DFT results

Task: estimate the DFT-r2SCAN result for cleavage through a sheet of Al on Si sites in the (001) plane of MoSi2 [I4/mmm] (C11b structure, 2.44 Al per nm² or 1 per 4 primitive cells of the plane, neutral cell, cut between atomic planes 1.33 Å apart, with Si outermost on both sides).
Answer: rigid decohesion energy at an opening of 0.25 Å 0.369 J/m², rigid decohesion energy at an opening of 0.45 Å 0.961 J/m², rigid decohesion energy at an opening of 0.61 Å 1.495 J/m², rigid decohesion energy at an opening of 0.65 Å 1.629 J/m², rigid decohesion energy at an opening of 0.9 Å 2.443 J/m² and rigid decohesion energy at an opening of 1.4 Å 3.706 J/m²